With rev-vdW-DF2, we obtain for 1L-MoS<sub>2</sub> on polar 1L-Al<sub>2</sub>Se<sub>3</sub> (α-In<sub>2</sub>Se<sub>3</sub> type) (2×2 on √3×√3R30° cells, polar layer strained, change on switching the dipole from away from MoS<sub>2</sub> to toward it) (remark: not checked against measurements; sensitive to the choice of valence shells) an energy change ΔE of 0.33 meV Å⁻².

Calculations on 1L-ZrS<sub>2</sub> on polar 1L-Ga<sub>2</sub>Se<sub>3</sub> (α-In<sub>2</sub>Se<sub>3</sub> type) (1×1 overlayer on a 1×1 polar layer strained to match it, going from the state polarized away from ZrS<sub>2</sub> to the state polarized toward it) with optB86b-vdW (remark: not checked against measurements; rough, as the gap is nearly or fully closed; sensitive to the choice of valence shells) yield an energy change ΔE of -1.19 meV Å⁻².

Calculations on monolayer ZrSe2 on a polar monolayer of α-In2Se3-type Al2Se3 (1×1 on 1×1 cells, the polar layer strained to fit, as the polar layer's dipole switches from away from ZrSe2 to toward it) with rev-vdW-DF2 (remark: not checked against measurements; rough, as the gap is nearly or fully closed; sensitive to the choice of valence shells) yield an energy change ΔE of 0.31 meV Å⁻².

Calculations on monolayer PtSe2 on a polar monolayer of α-In2Se3-type Ga2Se3 (1×1 on 1×1 cells, the polar layer strained to fit, as the polar layer's dipole switches from away from PtSe2 to toward it) with optB86b-vdW (remark: not checked against measurements; sensitive to the choice of valence shells) yield an energy change ΔE of 1.82 meV Å⁻².

Calculations on 1L-ZrS<sub>2</sub> on polar 1L-Al<sub>2</sub>Se<sub>3</sub> (α-In<sub>2</sub>Se<sub>3</sub> type) (1×1 overlayer on a 1×1 polar layer strained to match it, going from the state polarized away from ZrS<sub>2</sub> to the state polarized toward it) with r2SCAN+rVV10 (remark: not checked against measurements; rough, as the gap is nearly or fully closed) yield an energy change ΔE of -0.34 meV Å⁻², a change in the electrostatic potential step ΔV (vacuum above minus vacuum below) of 3.418 V, a shift in VB offset, ZrS<sub>2</sub> VB top minus polar-layer VB top of -1.420 eV, a shift of the ZrS<sub>2</sub> conduction band minimum relative to that of the polar layer of -1.458 eV and a change in the average electrostatic potential at the ZrS<sub>2</sub> atoms relative to that at the polar-layer atoms of 1.448 V.